First-principles data

gas-phase reaction Ti(CH2tBu)(NMe2)3 → Ti(NMe2)3 + CH2tBu by PBE0-D3(BJ) => Ti-C distance to the leaving ligand in the reactant 2.123 Å, total Wiberg-Mayer bond order to the leaving ligand 0.76, relaxed force constant of the bond that breaks 162 N/m, Bader charge on the leaving ligand in the reactant -0.54 e, electronic dissociation energy to unrelaxed fragments 318 kJ/mol